{"formula": "monoclinic Sc2AlIn2GaN6", "sg": "No. 5", "xc": "DFT-LDA", "mixing energy relative to Sc2AlIn3N6 and Sc2AlGa3N6 in the C2/m structure [meV atom⁻¹]": 18.61, "hole effective mass m_h* harmonically averaged over directions [mₑ]": 0.496}
{"formula": "monoclinic Sc2AlInGa2N6", "sg": "No. 5", "xc": "r2SCAN+rVV10", "remark": "doubtful: it includes the strain energy of another functional's geometry", "mixing energy relative to Sc2AlIn3N6 and Sc2AlGa3N6 in the C2/m structure [meV atom⁻¹]": 25.73}